Calculated properties

Compound	Space group	System	Method	Result
TiCuAl₂ (110)	P4/mmm, No. 123	6.0 Å slab	DFT-PBEsol	mean distance to the nearest neighbour 2.595 Å; distance between the film's outermost nuclei 4.105 Å; shortest distance between two atoms 2.527 Å
SrSnP	-	thin (100)-oriented layer, slab thickness of about 9 Å, indexed in the ordered cell, Sn atoms nearest the surface replaced with Al	DFT-PBEsol	mean distance to the nearest neighbour 2.556 Å; height between the outermost atoms 6.245 Å; distance from a replaced site to the nearest atom of the rest of the film 2.228 Å
alpha-cristobalite-like CO₂ (001)	-	4.2 Å slab	DFT-PBEsol	mean distance to the nearest neighbour 1.288 Å; distance between the film's outermost nuclei 4.419 Å; shortest distance between two atoms 1.186 Å
ordered Cd₀.₅Zn₀.₅Se (112̄0)	P3m1, No. 156	6.3 Å slab	DFT-PBE	mean distance to the nearest neighbour 2.484 Å; distance between the film's outermost nuclei 4.675 Å; shortest distance between two atoms 2.404 Å